Simulation summary

NiAs-type nickel selenide, treated as non-magnetic; r²SCAN+rVV10; mass density: 7.61 g/cm3; E_coh per atom: 4.09 eV per atom; total DOS at the Fermi energy: 0.649 per eV per atom; vs experimental value: NiSe (hexagonal, P63/mmc): density = 7.2 g/cm³ (298 K); NiSe (phase not stated): cohesive energy = 728 kJ/mol (heats of formation)
Cs₂Pd₃Se₄ (Fmmm); r2SCAN; magnetic moment per atom: 0.0 μ_B/atom
BiMoO₄ (Cmcm); r²SCAN+rVV10; magnetic moment per atom: 0.0 μ_B/atom
NiMn₂N₂ (I4/mmm); r2SCAN; mass density: 6.70 g/cm3; energy relative to competing phases: -4 meV/atom; E_coh per atom: 4.61 eV per atom; total DOS at the Fermi energy: 0.23 per eV per atom
Fe₇Ga(PO₄)₈ (P1); r²SCAN+U (remark: the magnetic order is undecided); largest atom-resolved magnetic moment: 3.86 Bohr magnetons; μ0M: 0.08 T; energy advantage of parallel spin alignment over the best alternative arrangement: -14 meV per magnetic atom
gadolinium pyrosilicate (P2₁/c); r²SCAN+U, at the ground state's structure; Ce(III) 5d level depth below EC (est.): 0.83 eV
Ba₂₄CrW₇O₄₈ (Fm3̄m); HSE06; magnetic moment per atom: 0.0 μ_B/atom
Ga₇AlO₁₂ (P1̄); HSE06; calculated band gap including spin-orbit coupling: 4.38 eV
Sr₁₆V₇WO₃₂ (P4/mmm); r²SCAN+U; mass density: 5.40 g/cm3; energy relative to competing phases: -7 meV/atom
Tb3Dy2Se6 (C2/m); r²SCAN+rVV10 (remark: 4f moments left out); magnetic moment per atom: 0.0 μ_B/atom
CeAu₂In (Fm3̄m); PBEsol; heat of formation: -0.6 eV per atom
low cristobalite (silica), plane: (0 0 1), along: 1 0 0; r2SCAN; shear strength of the perfect crystal: 4.5 GPa; shear strain corresponding to the ideal shear strength: 6 %
NiIrO₄ (Cmmm), double counting: following, kelvin: 600; r²SCAN+DMFT at 600 K; magnetic-ion character at the poorer band edge in DMFT, set to 0 if gapless or if a wide band determines the gap: 0.00 %
InSe (I4/mcm); r²SCAN+rVV10; heat of formation: -0.6 eV per atom; vs experimental value: InSe (rhombohedral, R3m): formation enthalpy = -118 kJ/mol, or -0.6115 eV/atom (298 K)
uzonite (tetraarsenic pentasulfide); r²SCAN+D4; calculated bandgap: 2.0 eV
LuInO₃ (Ibca); r2SCAN; mass density: 8.28 g/cm3; energy relative to competing phases: 29 meV/atom; E_coh per atom: 5.88 eV per atom; vs experimental value: LuInO3 (P63cm): density = 8.3 g/cm³
Sc₄PS₃ (I4/mmm); r2SCAN; heat of formation: -2.0 eV per atom
4H-silicon carbide; r2SCAN; mass density: 3.22 g/cm3; energy relative to competing phases: -299 meV/atom; E_coh per atom: 6.44 eV per atom; vs experimental value: density = 3.21 g/cm³ (mixed 4H and 6H, ceramic, sintered with 1.5 wt% C added, about 0.6 wt% O in powder); SiC (β, F-43m): cohesive energy = 300 kcal/mol
MgCd₄S₅ (I4̄); r2SCAN; mass density: 4.25 g/cm3; energy relative to competing phases: 8 meV/atom; E_coh per atom: 3.05 eV per atom
TaFeSi2 (Immm); r2SCAN; bulk modulus K: 208 GPa
SrPdGa₃ (Cmcm); r²SCAN+rVV10; magnetic moment per atom: 0.0 μ_B/atom
LaScSb (I4/mmm); r2SCAN; heat of formation: -1.0 eV per atom
kesterite Na₂ZnSnS₄; DD-r²SCANH with spin-orbit coupling; offset of the lowest direct gap above the band gap computed with DD-r²SCANH: 0.00 eV
SrMg2O3 (P-3m1); r²SCAN, with faces that a learned potential relaxed and DFT didn't; formation energy of a 5 nm nanoparticle from MLIP-relaxed slabs (no DFT relaxation): -2.726 eV per atom
Sr₂ZnS₃ (Pnma), antimony substitutional on sulfur; r²SCAN, against HSE06's band edges; EC − ED: 2.35 eV; acceptor CTL w.r.t. VBM: 1.78 eV; ionization energy of the deepest defect level, measured from the nearer band edge: 1.59 eV
Pd₃As (I4̄); r2SCAN; bulk modulus K: 164 GPa
SrAu2P4 (Fddd); r2SCAN; V/N: 22 Å3/atom
La₈Sc₇GaO₂₄ (P1̄); HSE06; magnetic moment per atom: 0.0 μ_B/atom
BaCaHg₂ (Fm3̄m); r2SCAN; modulus of elasticity in shear: 12 GPa; E-modulus: 31 GPa
La₄Bi₂S₉ (Pnma); r²SCAN+rVV10; calculated bandgap: 1.3 eV
Ta₆Zn₇ (R3̄m); r2SCAN; heat of formation: -0.2 eV per atom
MnIr₂(311) (Cmmm), treated as non-magnetic; r2SCAN; surface energy per unit area: 2.6 J m-2